{"formula": "B2CoFeNi2", "sg": "#111", "xc": "DFT-PBEsol", "energy of formation [eV/atom]": -0.33}
{"formula": "Mg2HfSnO6", "sg": "R3", "xc": "r2SCAN+U+rVV10", "energy of formation [eV/atom]": -2.93}
{"formula": "Ti3CrC4", "sg": "Cmmm", "xc": "DFT-r2SCAN", "energy of formation [eV/atom]": -0.69}
{"formula": "Be3N4WZn", "sg": "#160", "xc": "DFT-r2SCAN", "energy of formation [eV/atom]": -0.83}
{"formula": "Ge2O6Tc", "sg": "#1", "xc": "DFT-r2SCAN", "energy of formation [eV/atom]": -1.74}
{"formula": "SrTiInSi2", "sg": "P-1", "xc": "DFT-r2SCAN", "energy of formation [eV/atom]": -0.55}
{"formula": "FePb2Sb", "sg": "#2", "xc": "r2SCAN+rVV10", "energy of formation [eV/atom]": 0.03}
{"formula": "Y2Cu2MgS5", "sg": "I4/mmm", "xc": "r2SCAN+rVV10", "energy of formation [eV/atom]": -1.53}
{"formula": "OTl2Y", "sg": "#129", "xc": "DFT-r2SCAN", "energy of formation [eV/atom]": -1.68}
{"formula": "C2CrGaMnNb", "sg": "#187", "xc": "DFT-PBEsol", "energy of formation [eV/atom]": -0.31}
{"formula": "CdHgRh", "sg": "#47", "xc": "r2SCAN+rVV10", "energy of formation [eV/atom]": -0.12}
{"formula": "CoFe3Zr2", "sg": "#166", "xc": "r2SCAN+rVV10", "energy of formation [eV/atom]": -0.21}
{"formula": "Mg3Mn3Ni2O8", "sg": "#21", "xc": "r2SCAN+U", "energy of formation [eV/atom]": -2.17}
{"formula": "Ge3Mg5Sr", "sg": "#62", "xc": "DFT-r2SCAN", "energy of formation [eV/atom]": -0.43}
{"formula": "MnSO4·H2O", "sg": "#15", "xc": "r2SCAN+U", "energy of formation [eV/atom]": -1.62, "expt.": "formation enthalpy -1375 kJ/mol for MnSO4(H2O)1 (szmikite, 298.15 K)"}
{"formula": "La2ZnNiS6", "sg": "P21/c", "xc": "r2SCAN+rVV10", "energy of formation [eV/atom]": -1.51}
{"formula": "O5Ta2", "sg": "#141", "case": "non-spin-polarized", "xc": "r2SCAN+rVV10", "energy of formation [eV/atom]": -3.11, "expt.": "O5Ta2 (phase not stated): formation enthalpy -2050 kJ/mol (298 K)"}
{"formula": "B4C4Ca3Fe2P2", "sg": "#68", "xc": "DFT-r2SCAN", "energy of formation [eV/atom]": -0.55}
{"formula": "HfLa2O4", "sg": "#12", "xc": "DFT-r2SCAN", "energy of formation [eV/atom]": -3.43}
{"formula": "Al2C3MgSi", "sg": "#62", "xc": "DFT-r2SCAN", "energy of formation [eV/atom]": -0.18}
{"formula": "FeRuSiV", "sg": "#216", "xc": "DFT-r2SCAN", "energy of formation [eV/atom]": -0.47}
{"formula": "Au3LaZn5", "sg": "#62", "xc": "DFT-r2SCAN", "energy of formation [eV/atom]": -0.46}
{"formula": "CrIr2O7", "sg": "#129", "xc": "r2SCAN+rVV10", "energy of formation [eV/atom]": -1.03}
{"formula": "CaSeO4", "sg": "P2/c", "xc": "DFT-r2SCAN", "energy of formation [eV/atom]": -1.53, "expt.": "CaSeO4 (phase not stated): formation enthalpy -265.25 kcal/mol, or -1.9171 eV/atom (298 K)"}
{"formula": "Cr2PdRb2Se2Te2", "sg": "#42", "xc": "r2SCAN+rVV10", "energy of formation [eV/atom]": -0.77}
{"formula": "CoPd14ScTi4", "sg": "#123", "xc": "DFT-PBEsol", "energy of formation [eV/atom]": -0.66}
{"formula": "Al7C", "sg": "#10", "xc": "DFT-r2SCAN", "energy of formation [eV/atom]": 0.02}
{"formula": "In3O2", "sg": "#67", "xc": "DFT-r2SCAN", "energy of formation [eV/atom]": -1.09}
{"formula": "NdTiTe3", "sg": "C2/m", "xc": "HSE06+D3", "energy of formation [eV/atom]": -1.32}
{"formula": "AlAs7Ga6", "sg": "#160", "xc": "DFT-r2SCAN", "energy of formation [eV/atom]": -0.48}
{"formula": "GaLiTe2", "sg": "#92", "xc": "DFT-r2SCAN", "energy of formation [eV/atom]": -0.70}
{"formula": "SbSn", "sg": "#164", "xc": "r2SCAN+rVV10", "energy of formation [eV/atom]": 0.02}